## BaSrCu$_{2}$O$_{3}$ (P$\bar{1}$)
r²SCAN results
mixing energy relative to Ba$_{2}$Cu$_{2}$O$_{3}$ and Sr$_{2}$Cu$_{2}$O$_{3}$ in the C2/m structure: 10.97 meV per atom

## ordered Ba$_{1.5}$Sr$_{0.5}$Cu$_{2}$O$_{3}$ (P1)
r²SCAN results
mixing energy relative to Ba$_{2}$Cu$_{2}$O$_{3}$ and Sr$_{2}$Cu$_{2}$O$_{3}$ in the C2/m structure: 3.509 meV per atom